Simulation summary

| formula | system | method | remark | equilibrium charge state for EF = E_VBM of a-In₂O₃ [e] | defect charge state with the Fermi level at the conduction band edge of amorphous In₂O₃ [e] |
|---|---|---|---|---|---|
| an O vacancy with added NH near the interface of amorphous HfO2 on amorphous In2O3 | 1.0 Å into the amorphous HfO2 from interface 1 | HSE | one site in one model; shallow levels aren't counted; the passivant doesn't stay bonded at the defect; its depth differs with its charge | 4 | 0.00 |